Crystal, Space group, Case, Method, Result
hexagonal Zr5FeSb3, P6_3/mcm, "Sn_Sb defect, 1-in-12 replacement", r2SCAN, density of states N(E) averaged over approximately EF ± 0.4 eV 0.609 states/eV per atom; spin polarization ratio near the Fermi energy 6.20 %; net spin magnetic moment per cell 6.318 Bohr magnetons; highest spin moment of any atom 2.451 Bohr magnetons
double perovskite Sr2AlTaO6, Fm-3m, "Na substituting for Ta, 1 in 4", PBEsol, a-axis length 7.823 Å; average bond length at the dopant site (6 nearest neighbors) 2.123 Å; lattice volume change on a per-atom basis 2.096 %